First-principles data

TiO$_2$ (I4$_1$/amd, tetragonal), anatase structure, in shear on (001) along [010], other stresses relaxed
functional: DFT-r2SCAN
remark: past the first instability in r2SCAN
length of the most stretched Ti–O bond at 21% shear strain: 2.190 Å
length of the most stretched Ti–O bond at 24.5% shear strain: 2.265 Å
length of the most stretched Ti–O bond at 26.2% shear strain: 2.316 Å
length of the most stretched Ti–O bond at 28% shear strain: 2.388 Å